Computed values

[r2SCAN+rVV10] F-terminated α-cristobalite SiO2(101) (4.9 F nm⁻²), etch step (*O)3SiF + HF(g) + HF(g) → (*O)2SiF2 + *OH + HF(g) (HF breaking the Si-O back bond, with a second HF as the proton's relay), supercell cross-section 1.63 nm² (remark: charges from the smooth valence density): QTAIM charge of the reacting Si atom in the transition state = 3.28 e, QTAIM charge of the reacting O atom in the transition state = -1.56 e
[r2SCAN+rVV10] amorphous Si3N4 surface with 4.3 NH2 nm⁻² and 4.3 NH nm⁻², reaction BuCCH → C6H9* + H* (by C-H scission, opening one of the surface's Si-N bonds; BuCCH = 1-hexyne), simulation cell cross-section 1.16 nm² (remark: one patch of a glass that a learned potential made; the slab has a lower form): q_Bader of the reacting Si atom at the transition state = 3.15 e, q_Bader of the reacting N atom at the transition state = -1.72 e, q_Bader of the reacting C atom at the transition state = -0.09 e, q_Bader of the reacting H atom at the transition state = 0.46 e